Simulation summary

Task: estimate the PBEsol+U+V result for LiCuMn3Te4 (Pna21) (element: Mn).
Answer: mean linear-response U 5.27 eV, mean linear-response V (metal–ligand) 0.14 eV and d character of the VBM (PBEsol+U+V) 18 %